| compound | space group | method | remark | formation energy per atom [eV/atom] |
|---|---|---|---|---|
| Y2P | P4/nmm | SCAN | doubtful: it includes the strain energy of another functional's geometry | -1.07 |
| Fe₃Pt₂Ni | P3m1 | OFR2 | doubtful: it includes the strain energy of another functional's geometry | 0.01 |
| MgBe₂Zn₂S₅ | R3m | PBEsol | - | -0.98 |
| Mg4Zn3CdTe8 | C2 | PET-MAD-S 1.6 (machine-learned potential) | - | -0.83 |
| BeMg₃S₄ | P4̄3m | HSE06 | - | -1.40 |
| PdNiCuSn | Pmmm | LDA | - | -0.21 |
| In2GaP2As | Cm | HSE06 | - | -0.37 |
| YAgCuSn | F-43m | WC | - | -0.40 |
| Ga₇N₂P₂As₃ | Cm | r2SCAN | - | -0.34 |
| Sr₃In₂O₅Te | P4/mmm | HSE06 | - | -2.11 |
| W₂CoPtNi₂ | P4mm | r2SCAN | doubtful | 0.05 |
| BaCuSnF6 | C2 | PBEsol | - | -2.45 |
| Y₂SnN | P6₃/mmc | SG4 | - | -1.29 |
| SnGe2S4Te2 | Cm | r2SCAN+rVV10 | - | -0.23 |
| CsCaBiBr6 | P-31c | PBEsol | - | -1.58 |
| ReTe₂ | P6₃/mmc | PBEsol | doubtful: it includes the strain energy of another functional's geometry | 0.22 |
| TiRhCuSn | F4̄3m | PBEsol | - | -0.48 |
| Mn₄Ir₂Co | R3̄m | PBEsol | - | 0.24 |
| Ti₃Pd₁₃ | P6̄m2 | MACE-MPA-0 (machine-learned potential) | - | -0.50 |
| HgInAsSe | R3m | LDA | doubtful: it includes the strain energy of another functional's geometry | -0.21 |
| Sc₂ZrTaN₄ | P2/m | PET-OMat-S (machine-learned potential) | - | -1.75 |
| C₇H₇ClN₂O | P1̄ | HSE06+D3(BJ) | doubtful: it includes the strain energy of another functional's geometry | -0.25 |
| Lu₄CSe₃ | Cmmm | r2SCAN | - | -1.64 |
| Sc₄SSe₃Te₂ | R3m | rev-vdW-DF2 | - | -1.57 |
| SrHOI | C2/m | SevenNet-l3i5 (machine-learned potential) | - | -1.90 |
| Ba₂AgAl₂O₆ | C2/m | WC | doubtful: it includes the strain energy of another functional's geometry | -2.38 |
| In₂SnGeGa₂Se₆ | Amm2 | rMS-RPBEl | doubtful: it includes the strain energy of another functional's geometry | -0.24 |
| Be₂SbN₃ | Cmc2₁ | PET-OMat-S (machine-learned potential) | - | -0.44 |
| GeSi5C5Sn | Pmm2 | optB88-vdW | doubtful: it includes the strain energy of another functional's geometry | 0.19 |
| H₈Ni₃P₂O₁₂ | P2₁/c | PBEsol | - | -1.36 |
| Co₄Si₅ | I4/mmm | PBEsol | - | -0.20 |
| LaY2O4 | Cmcm | HSE06 | - | -3.38 |